orthorhombic Co₂F₈LiTl (space group Cmmm) | r²SCAN+U | theoretical minimum direct band gap 1.60 eV | bandgap calculated with spin–orbit coupling (SOC) 1.55 eV
CdAlRhO4 (space group P4122) | hybrid DFT (HSE06) | theoretical minimum direct band gap 3.48 eV | bandgap calculated with spin–orbit coupling (SOC) 3.40 eV
monoclinic Br₃NPu₂ (space group C2/m) | hybrid DFT (HSE06) | theoretical minimum direct band gap 1.77 eV
triclinic F₆I₂Os (space group P-1) | r²SCAN+rVV10 | theoretical minimum direct band gap 0.56 eV | bandgap calculated with spin–orbit coupling (SOC) 0.61 eV